Simulation summary

compound; system; method; max. bond angle Cl-La-N [deg]
gaseous LaCl3(NCMe)⁺; doublet, cation of: (acetonitrile)trichlorolanthanum; ωB97X-D3(BJ); 120